formula  space group  system  method  remark  ΔE_sub [eV]
Cd2GeSiO6  No. 146  Bi dopant on a Si site (BiSi), 1 of 4 replaced  WC  doubtful: it includes the strain energy of another functional's geometry  6.48